First-principles data

| Crystal | Case | Theory | Remark | Result |
|---|---|---|---|---|
| Si vacancy near the nitrided SiO₂/4H-SiC interfaces on both polar faces | 0.6 Å into the 4H-SiC from interface 1, the Si face, (0001), of 4H-SiC against nitrided SiO2, at a site bonded to 3 C + 1 N | HSE06 hybrid DFT | one site in one model; a metastable level; the defect moves or rebonds away from this site; a broken-symmetry spin state; this method missed its lab check; includes rebonding | fixed-geometry 0 → -1 level above the valence-band edge of 4H-SiC 3.06 eV; E_relax after vertical transition (0 → -1) 0.79 eV; fixed-geometry -1 → 0 level above the valence-band edge of 4H-SiC 0.31 eV; E_relax after vertical transition (-1 → 0) 1.97 eV; mass-weighted displacement ΔQ between charge states 0 and -1 12.0 amu^½ Å |
| V_Si near the interface of Al₂O₃ on the 4H polytype of SiC, (0001) face | in 4H-SiC, 1.4 Å from C-face Al₂O₃/4H-SiC(0001̄) interface 2, site coordinated by 4 C | HSE06 hybrid DFT | one site in one model; a metastable level; the defect moves or rebonds away from this site; this method missed its lab check | fixed-geometry +1 → 0 level above the valence-band edge of 4H-SiC 2.96 eV; E_relax after vertical transition (+1 → 0) 0.35 eV; fixed-geometry 0 → +1 level above the valence-band edge of 4H-SiC 2.06 eV; E_relax after vertical transition (0 → +1) 0.55 eV; mass-weighted displacement ΔQ between charge states +1 and 0 1.1 amu^½ Å |